DFT results

According to DFT-r2SCAN, AgHf$_2$Sc$_2$ in No. 139 has an average QTAIM charge of Sc of 1.26 e, an average QTAIM charge of Hf of -0.50 e and an average QTAIM charge of Ag of -1.43 e. At the DFT-r2SCAN level, AcOs2Si2 in I4/mmm shows an average QTAIM charge of Ac of 1.76 e, an average QTAIM charge of Os of -1.47 e and an average QTAIM charge of Si of 0.59 e. According to r2SCAN+U, CoGeRuO$_6$ in No. 163 has an average QTAIM charge of Co of 1.57 e, an average QTAIM charge of Ge of 2.54 e, an average QTAIM charge of Ru of 2.20 e and an average QTAIM charge of O of -1.05 e. At the r2SCAN+rVV10 level, C17H16AgClN2 in P-1 shows an average QTAIM charge of Ag of 0.43 e, an average QTAIM charge of C of 0.10 e, an average QTAIM charge of N of -1.33 e, an average QTAIM charge of H of 0.07 e and an average QTAIM charge of Cl of -0.66 e. At the DFT-r2SCAN level, Sn$_2$P$_2$S$_6$ in No. 14 shows an average QTAIM charge of Sn of 1.15 e, an average QTAIM charge of P of 1.32 e and an average QTAIM charge of S of -0.82 e. At the DFT-r2SCAN level, Cu$_2$GeSe$_3$ in No. 9 shows an average QTAIM charge of Cu of 0.43 e, an average QTAIM charge of Ge of 0.92 e and an average QTAIM charge of Se of -0.59 e. According to r2SCAN+rVV10, CdPbGe$_2$Cl$_8$ in No. 2 has an average QTAIM charge of Pb of 1.35 e, an average QTAIM charge of Cd of 1.24 e, an average QTAIM charge of Ge of 1.20 e and an average QTAIM charge of Cl of -0.62 e. According to DFT-r2SCAN, FeHf$_2$Ge in No. 11 has an average QTAIM charge of Hf of 1.38 e, an average QTAIM charge of Fe of -1.20 e and an average QTAIM charge of Ge of -1.55 e.